Computed values

formula; system; method; remark; result
chlorinated α-Al2O3(0001), with 5.1 terminal Cl and 5.1 bridging OH per nm²; etch step *AlCl + *OH + HCl(g) → *AlCl-Cl + H2O(g) (HCl turning OH into H2O), 1.37 nm² cell; transition-state theory on RPBE//r²SCAN+rVV10; not checked against measurements; "base-10 logarithm of the forward rate per unoccupied site in s⁻¹, from the gas at 1 Torr, 25 °C -27.9; base-10 logarithm of the forward rate per unoccupied site in s⁻¹, from the gas at 1 Torr, 250 °C -15.0; base-10 logarithm of the forward rate per unoccupied site in s⁻¹, from the gas at 1 Torr, 600 °C -8.1"
otherwise hydrogen-terminated Si(110) surface; reaction SiH4(g) → SiH3* + H* (dissociative adsorption) at two bonded surface atoms (bare Ge and bare Ge), 1.25 nm² cell; transition-state theory on HSE06-D3(BJ)//r²SCAN+rVV10 with a ωB97M-V cluster correction; r2SCAN+rVV10 missed its lab check on barriers; "log10 of the rate in s⁻¹ per unoccupied site for gas-phase reactant at 1 Torr crossing the barrier at 400 °C -1.2; log10 of the rate in s⁻¹ per unoccupied site for gas-phase reactant at 1 Torr crossing the barrier at 600 °C -0.3; log10 of the rate in s⁻¹ per unoccupied site for gas-phase reactant at 1 Torr crossing the barrier at 800 °C 0.4; log10 of the rate in s⁻¹ per unoccupied site for gas-phase reactant at 1 Torr crossing the barrier at 1000 °C 0.9; log10 of the rate constant in s⁻¹ from the adsorbed state at 400 °C 5.4; log10 of the rate constant in s⁻¹ from the adsorbed state at 600 °C 6.8"
Cl-terminated Ge(111); reaction SiH3(g) + Cl* → SiH3Cl(g) (abstraction by a radical) at a surface Ge atom, 1.25 nm² cell; transition-state theory on RPBE//r²SCAN+rVV10; r2SCAN+rVV10 missed its lab check on barriers; "log10 of the rate in s⁻¹ per unoccupied site for gas-phase reactant at 1 Torr crossing the barrier at 300 °C 2.2; log10 of the rate in s⁻¹ per unoccupied site for gas-phase reactant at 1 Torr crossing the barrier at 400 °C 2.5; log10 of the rate in s⁻¹ per unoccupied site for gas-phase reactant at 1 Torr crossing the barrier at 500 °C 2.8"
fluorinated monoclinic HfO2(-111) surface at a F coverage of 18.3 nm⁻²; ligand transfer F* + Al(CH3)3 → CH3* + AlF(CH3)2, which hands CH3 to a top Hf atom (originally bonded to 5 F and 3 O), 1.31 nm² cell; transition-state theory on ωB97M-V//r²SCAN+rVV10; "r2SCAN+rVV10 missed its lab check on barriers; a higher saddle may lie on the way; the products lie above the transition state; the starting site has a lower form; the surface is metastable, as it has a lower form"; "base-10 logarithm of the forward rate per unoccupied site in s⁻¹, from the gas at 1 Torr, 150 °C 3.5; base-10 logarithm of the forward rate per unoccupied site in s⁻¹, from the gas at 1 Torr, 250 °C 2.7; base-10 logarithm of the forward rate per unoccupied site in s⁻¹, from the gas at 1 Torr, 350 °C 2.1; log10 of the rate constant (s⁻¹) from the adsorbed state at 150 °C 6.9; log10 of the rate constant (s⁻¹) from the adsorbed state at 250 °C 7.8; log10 of the rate constant (s⁻¹) from the adsorbed state at 350 °C 8.4"
a-SiO2 (4.1 Si-CH3/nm²); etch step (*O)3Si(CH3) + HCl(g) → (*O)2SiCl(CH3) + *OH (HCl breaking the Si-O back bond), at the Si that starts bonded to O at 1.61, O at 1.64, O at 1.66 and C at 1.84 Å, whose 1.66 Å bond breaks, 1.45 nm² cell; transition-state theory on r²SCAN+rVV10; "this method missed its lab check on barriers; may include the release of crowding strain; one patch of a glass that a learned potential made; one site of one small amorphous model"; "log10 of the forward rate per vacant site (s⁻¹) from the gas at a reactant partial pressure of 1 Torr and 25 °C -16.6; log10 of the forward rate per vacant site (s⁻¹) from the gas at a reactant partial pressure of 1 Torr and 250 °C -8.5; log10 of the forward rate per vacant site (s⁻¹) from the gas at a reactant partial pressure of 1 Torr and 600 °C -4.2; log10 of the rate constant in s⁻¹ for reaction from the adsorbed state at 25 °C -13.0; log10 of the rate constant in s⁻¹ for reaction from the adsorbed state at 250 °C -2.5; log10 of the rate constant in s⁻¹ for reaction from the adsorbed state at 600 °C 3.0"
mono-H-terminated Si(100)-(2×1) (one H bonded to each dimer atom); "etch step H2O2(g) → H2O (near the surface, with no covalent bond to it) + O (on its neighbour Si and the site's own Si), with the surface's Si-Si (the named bond) parted (the first reaction of H2O2 near the Si-Si back bond of (*Si)2Si(OH)2; once the site has reacted with 1 H2O), 1.18 nm² cell"; transition-state theory on r²SCAN+rVV10; "this method missed its lab check on barriers; another bond may react more easily"; "base-10 logarithm of the forward rate per unoccupied site in s⁻¹, from the gas at 1 Torr, 25 °C -0.9; base-10 logarithm of the forward rate per unoccupied site in s⁻¹, from the gas at 1 Torr, 250 °C 0.0; base-10 logarithm of the forward rate per unoccupied site in s⁻¹, from the gas at 1 Torr, 600 °C 0.6; log10 of the rate constant (s⁻¹) from the adsorbed state at 25 °C 1.4; log10 of the rate constant (s⁻¹) from the adsorbed state at 250 °C 6.0; log10 of the rate constant (s⁻¹) from the adsorbed state at 600 °C 8.6"
bare β-Ga2O3(010); ligand transfer O* + SO2Cl2 → O-SO2Cl* + Cl*, which hands Cl to a top Ga atom (originally bonded to 3 O), 1.37 nm² cell; transition-state theory on rev-vdW-DF2//r²SCAN+rVV10; "not checked against measurements; the surface is metastable, as it has a lower form"; "base-10 logarithm of the forward rate per unoccupied site in s⁻¹, from the gas at 1 Torr, 150 °C 4.5; base-10 logarithm of the forward rate per unoccupied site in s⁻¹, from the gas at 1 Torr, 250 °C 3.6; base-10 logarithm of the forward rate per unoccupied site in s⁻¹, from the gas at 1 Torr, 350 °C 3.1; log10 of the rate constant (s⁻¹) from the adsorbed state at 150 °C 8.2; log10 of the rate constant (s⁻¹) from the adsorbed state at 250 °C 8.9; log10 of the rate constant (s⁻¹) from the adsorbed state at 350 °C 9.4"
H:In0.5Ga0.5P(001)-2×2; reaction InCH3(g) + H* → InH(CH3)* (insertion in a surface bond) at a surface P atom, one H on each dimer, 1.28 nm² cell; transition-state theory on HSE06-D3(BJ)//r²SCAN+rVV10; "not checked against measurements; one random arrangement of the alloy"; "log10 of the rate in s⁻¹ per unoccupied site for gas-phase reactant at 1 Torr crossing the barrier at 400 °C 3.0; log10 of the rate in s⁻¹ per unoccupied site for gas-phase reactant at 1 Torr crossing the barrier at 550 °C 2.9; log10 of the rate in s⁻¹ per unoccupied site for gas-phase reactant at 1 Torr crossing the barrier at 700 °C 2.9; log10 of the rate constant in s⁻¹ from the adsorbed state at 400 °C 6.2; log10 of the rate constant in s⁻¹ from the adsorbed state at 550 °C 7.4; log10 of the rate constant in s⁻¹ from the adsorbed state at 700 °C 8.1"
beta-Si3N4 (0001) surface, 6.0 NH2/nm² + 6.0 NH/nm²; reaction N-H* + WF6 → N-WF5* + HF (first ligand exchange), 1.50 nm² cell; transition-state theory on r²SCAN+rVV10; "this method missed its lab check on barriers; other bonds change too"; "log10 of the rate in s⁻¹ per unoccupied site for gas-phase reactant at 1 Torr crossing the barrier at 200 °C 1.0; log10 of the rate in s⁻¹ per unoccupied site for gas-phase reactant at 1 Torr crossing the barrier at 300 °C 0.9; log10 of the rate in s⁻¹ per unoccupied site for gas-phase reactant at 1 Torr crossing the barrier at 400 °C 0.9; log10 of the rate constant in s⁻¹ from the adsorbed state at 100 °C 0.3; log10 of the rate constant in s⁻¹ from the adsorbed state at 200 °C 3.0; log10 of the rate constant in s⁻¹ from the adsorbed state at 300 °C 4.8"
amorphous InGaZnO4 with a surface OH concentration of 6.9 per nm²; "reaction O-SiH3* + H2O → O-SiH2(OH)* + H2 (co-reactant's ligand exchange; following O-H* + SiH3(NiPr2) → O-SiH3* + HNiPr2; the grafted Si is bonded to one O of the surface), 1.16 nm² cell"; transition-state theory on r²SCAN+rVV10; "this method missed its lab check on barriers; a higher saddle may lie on the way; one patch of a glass that a learned potential made; the barrier may be largely the molecule's release from another site"; "log10 of the rate in s⁻¹ per unoccupied site for gas-phase reactant at 1 Torr crossing the barrier at 200 °C -3.3; log10 of the rate in s⁻¹ per unoccupied site for gas-phase reactant at 1 Torr crossing the barrier at 300 °C -2.7; log10 of the rate in s⁻¹ per unoccupied site for gas-phase reactant at 1 Torr crossing the barrier at 400 °C -2.3; log10 of the rate constant in s⁻¹ from the adsorbed state at 100 °C -5.9; log10 of the rate constant in s⁻¹ from the adsorbed state at 200 °C -2.0; log10 of the rate constant in s⁻¹ from the adsorbed state at 300 °C 0.5"
InF3 (01-12) surface; ligand transfer F* + GeCl4 → Cl* + GeFCl3, which hands Cl to a top In atom (originally bonded to 6 F), 1.17 nm² cell; transition-state theory on rev-vdW-DF2//r²SCAN+rVV10; r2SCAN+rVV10 missed its lab check on barriers; "base-10 logarithm of the forward rate per unoccupied site in s⁻¹, from the gas at 1 Torr, 150 °C 1.6; base-10 logarithm of the forward rate per unoccupied site in s⁻¹, from the gas at 1 Torr, 250 °C 1.5; base-10 logarithm of the forward rate per unoccupied site in s⁻¹, from the gas at 1 Torr, 350 °C 1.5; log10 of the rate constant (s⁻¹) from the adsorbed state at 150 °C 10.4; log10 of the rate constant (s⁻¹) from the adsorbed state at 250 °C 10.9; log10 of the rate constant (s⁻¹) from the adsorbed state at 350 °C 11.2"
clean (001) facet of m-WO3; etch step HF(g) → F (on 1 W) + H (on 1 O) (HF splitting its H-F bond, starting over W and O), 1.08 nm² cell; transition-state theory on RPBE//r²SCAN+rVV10; not checked against measurements; "base-10 logarithm of the forward rate per unoccupied site in s⁻¹, from the gas at 1 Torr, 25 °C -4.9; base-10 logarithm of the forward rate per unoccupied site in s⁻¹, from the gas at 1 Torr, 250 °C -1.9; base-10 logarithm of the forward rate per unoccupied site in s⁻¹, from the gas at 1 Torr, 600 °C -0.2"
amorphous-phase AlOF; ligand transfer F* + TiCl4 → Cl* + TiFCl3, which hands Cl to a top Al atom (originally bonded to 4 F and 2 O), 1.39 nm² cell; transition-state theory on RPBE//r²SCAN+rVV10; "r2SCAN+rVV10 missed its lab check on barriers; a higher saddle may lie on the way; a lower path may exist; one site of one small amorphous model; the barrier may be largely the molecule's release from another site; the products lie above the transition state; the starting site has a lower form"; "base-10 logarithm of the forward rate per unoccupied site in s⁻¹, from the gas at 1 Torr, 250 °C -19.7; base-10 logarithm of the forward rate per unoccupied site in s⁻¹, from the gas at 1 Torr, 350 °C -16.5"
clean GaAs(001)-β2(2×4); reaction AsH3(g) → AsH2* + H* (dissociative adsorption) at the two atoms of one dimer (bare As and bare As), the dimer is a top one, 2.55 nm² cell; transition-state theory on RPBE//r²SCAN+rVV10; "r2SCAN+rVV10 missed its lab check on barriers; a higher saddle may lie on the way"; "log10 of the rate in s⁻¹ per unoccupied site for gas-phase reactant at 1 Torr crossing the barrier at 400 °C -10.8; log10 of the rate in s⁻¹ per unoccupied site for gas-phase reactant at 1 Torr crossing the barrier at 550 °C -8.1; log10 of the rate in s⁻¹ per unoccupied site for gas-phase reactant at 1 Torr crossing the barrier at 700 °C -6.2"
clean (11-20) surface of GaN; "reaction H2O(g) → OH* + H* (dissociative adsorption; OH goes to the Ga atom and H to the N atom) at two bonded surface atoms (bare Ga and bare N), 1.14 nm² cell"; transition-state theory on r²SCAN+rVV10; this method missed its lab check on barriers; "log10 of the rate in s⁻¹ per unoccupied site for gas-phase reactant at 1 Torr crossing the barrier at 700 °C 4.9; log10 of the rate in s⁻¹ per unoccupied site for gas-phase reactant at 1 Torr crossing the barrier at 900 °C 4.5; log10 of the rate in s⁻¹ per unoccupied site for gas-phase reactant at 1 Torr crossing the barrier at 1100 °C 4.3; log10 of the rate constant in s⁻¹ from the adsorbed state at 700 °C 8.2; log10 of the rate constant in s⁻¹ from the adsorbed state at 900 °C 9.1; log10 of the rate constant in s⁻¹ from the adsorbed state at 1100 °C 9.8"
Cl-covered Si(001)-2×1, with one P atom just under the site; reaction H(g) + Cl* → HCl(g) (abstraction by a radical) at a surface Si atom, 2.36 nm² cell; transition-state theory on r²SCAN+rVV10; this method missed its lab check on barriers; "log10 of the rate in s⁻¹ per unoccupied site for gas-phase reactant at 1 Torr crossing the barrier at 400 °C 4.5; log10 of the rate in s⁻¹ per unoccupied site for gas-phase reactant at 1 Torr crossing the barrier at 600 °C 4.9; log10 of the rate in s⁻¹ per unoccupied site for gas-phase reactant at 1 Torr crossing the barrier at 800 °C 5.1; log10 of the rate in s⁻¹ per unoccupied site for gas-phase reactant at 1 Torr crossing the barrier at 1000 °C 5.3"
AlN(10-10), with one NH2 on each top Al and one H on each top N; "reaction N-AlEt2* + NH3 → N-AlEt(NH2)* + C2H6 (co-reactant's ligand exchange; following N-H* + AlEt3 → N-AlEt2* + C2H6; the grafted Al is bonded to one N and one NH2 of the surface), 0.93 nm² cell"; transition-state theory on ωB97M-V//r²SCAN+rVV10; "r2SCAN+rVV10 missed its lab check on barriers; a higher saddle may lie on the way"; "log10 of the rate in s⁻¹ per unoccupied site for gas-phase reactant at 1 Torr crossing the barrier at 100 °C -13.2; log10 of the rate in s⁻¹ per unoccupied site for gas-phase reactant at 1 Torr crossing the barrier at 200 °C -9.9; log10 of the rate in s⁻¹ per unoccupied site for gas-phase reactant at 1 Torr crossing the barrier at 300 °C -7.8; log10 of the rate in s⁻¹ per unoccupied site for gas-phase reactant at 1 Torr crossing the barrier at 400 °C -6.3; log10 of the rate constant in s⁻¹ from the adsorbed state at 100 °C -8.0; log10 of the rate constant in s⁻¹ from the adsorbed state at 200 °C -3.8"
amorphous Si2N2O with 1.7 NH2, 3.4 OH and 3.4 NH per nm²; "etch step (*NH)(*O)SiF2 + HF(g) → (*O)SiF3···*NH2 (HF adding across the Si-N back bond; once the site has reacted with 1 HF), at the Si that starts bonded to F at 1.58, F at 1.60, O at 1.62 and N at 1.68 Å, 1.18 nm² cell"; transition-state theory on r²SCAN+rVV10; "this method missed its lab check on barriers; a higher saddle may lie on the way; its edge-sharing tetrahedra may be unusually reactive; one patch of a glass that a learned potential made; one site of one small amorphous model; the surface is metastable, as it has a lower form"; "log10 of the forward rate per vacant site (s⁻¹) from the gas at a reactant partial pressure of 1 Torr and 250 °C -1.9; log10 of the forward rate per vacant site (s⁻¹) from the gas at a reactant partial pressure of 1 Torr and 600 °C -0.4; log10 of the rate constant in s⁻¹ for reaction from the adsorbed state at 25 °C -8.1; log10 of the rate constant in s⁻¹ for reaction from the adsorbed state at 250 °C 0.4; log10 of the rate constant in s⁻¹ for reaction from the adsorbed state at 600 °C 5.0"
4H-SiC(000-1) with all other sites capped by H; reaction SiHCl3(g) → SiCl3* + H* (dissociative adsorption) at two neighbouring top atoms (bare C and bare C), 0.98 nm² cell; transition-state theory on rev-vdW-DF2//r²SCAN+rVV10; "r2SCAN+rVV10 missed its lab check on barriers; a barrierless path may exist; a spin crossing wasn't calculated; its electronic state is in doubt"; "log10 of the rate in s⁻¹ per unoccupied site for gas-phase reactant at 1 Torr crossing the barrier at 1100 °C 3.7; log10 of the rate in s⁻¹ per unoccupied site for gas-phase reactant at 1 Torr crossing the barrier at 1350 °C 3.6; log10 of the rate in s⁻¹ per unoccupied site for gas-phase reactant at 1 Torr crossing the barrier at 1600 °C 3.6"
LaF3 (0001) surface; ligand transfer F* + Si(CH3)4 → CH3* + SiF(CH3)3, which hands CH3 to a top La atom (originally bonded to 9 F), 1.33 nm² cell; transition-state theory on r²SCAN+rVV10; this method missed its lab check on barriers; "base-10 logarithm of the forward rate per unoccupied site in s⁻¹, from the gas at 1 Torr, 150 °C -18.9; base-10 logarithm of the forward rate per unoccupied site in s⁻¹, from the gas at 1 Torr, 250 °C -15.1; base-10 logarithm of the forward rate per unoccupied site in s⁻¹, from the gas at 1 Torr, 350 °C -12.5; log10 of the rate constant (s⁻¹) from the adsorbed state at 150 °C -12.9; log10 of the rate constant (s⁻¹) from the adsorbed state at 250 °C -8.2; log10 of the rate constant (s⁻¹) from the adsorbed state at 350 °C -4.9"